Simulation summary

When the reaction Mo(CO)6 → Mo(CO)5* + CO at a full inhibitor layer of butylamine (bound by BuNH2 → C4H11N*; 1.7 per nm²) on amorphous Si3N4 surface with 4.3 NH2 nm⁻² and 4.3 NH nm⁻² (in-plane cell area 1.16 nm²) is calculated with r2SCAN+rVV10 (remark: one patch of a glass that a learned potential made; the reference layer relaxed to a lower form; the slab has a lower form), the reacting Mo-N distance at the transition state is 2.84 Å and the reacting Mo-C distance at the transition state is 2.78 Å.